Crystal & Space group & Theory & Result \\
\hline
monoclinic LaIn$_3$Bi$_2$ & C2/c & r²SCAN+rVV10 & states at the Fermi level per eV per atom of its element (La 5d) 0.77; states at the Fermi level per eV per atom of its element (La 4f) 0.13; states at the Fermi level per eV per atom of its element (In 5s) 0.096; states at the Fermi level per eV per atom of its element (In 5p) 0.31; states at the Fermi level per eV per atom of its element (Bi 6s) 0.049; states at the Fermi level per eV per atom of its element (Bi 6p) 0.32 \\
cubic ScNiRuIn & F-43m & r2SCAN & states at the Fermi level per eV per atom of its element (Sc 3d) 0.22; states at the Fermi level per eV per atom of its element (Ni 3d) 0.37; states at the Fermi level per eV per atom of its element (Ru 4d) 0.31; states at the Fermi level per eV per atom of its element (In 5s) 0.006; states at the Fermi level per eV per atom of its element (In 5p) 0.18 \\
tetragonal Ba$_2$Ag$_4$Zn$_3$Ga & P-4m2 & r2SCAN & states at the Fermi level per eV per atom of its element (Ba 5d) 0.71; states at the Fermi level per eV per atom of its element (Ag 4d) 0.037; states at the Fermi level per eV per atom of its element (Zn 3d) 0.005; states at the Fermi level per eV per atom of its element (Ga 4s) 0.037; states at the Fermi level per eV per atom of its element (Ga 4p) 0.95 \\
monoclinic Zr$_4$Nb$_2$C$_3$As$_3$ & C2/c & r2SCAN & states at the Fermi level per eV per atom of its element (Zr 4d) 0.41; states at the Fermi level per eV per atom of its element (Nb 4d) 0.56; states at the Fermi level per eV per atom of its element (C 2p) 0.078; states at the Fermi level per eV per atom of its element (As 4s) 0.012; states at the Fermi level per eV per atom of its element (As 4p) 0.17 \\
orthorhombic Ag$_4$ZnGa & Pnma & r2SCAN & states at the Fermi level per eV per atom of its element (Ag 4d) 0.038; states at the Fermi level per eV per atom of its element (Zn 3d) 0.004; states at the Fermi level per eV per atom of its element (Ga 4s) 0.085; states at the Fermi level per eV per atom of its element (Ga 4p) 0.37 \\
monoclinic Au$_5$Zn$_7$ & C2/m & r2SCAN & states at the Fermi level per eV per atom of its element (Au 5d) 0.056; states at the Fermi level per eV per atom of its element (Zn 3d) 0.005 \\
Y2CoNiC & P4/mmm & r2SCAN & states at the Fermi level per eV per atom of its element (Y 4d) 0.31; states at the Fermi level per eV per atom of its element (Co 3d) 0.41; states at the Fermi level per eV per atom of its element (Ni 3d) 0.53; states at the Fermi level per eV per atom of its element (C 2p) 0.069 \\
monoclinic Ni$_5$Cu$_6$ & C2/m & r2SCAN & states at the Fermi level per eV per atom of its element (Ni 3d) 1.35; states at the Fermi level per eV per atom of its element (Cu 3d) 0.18 \\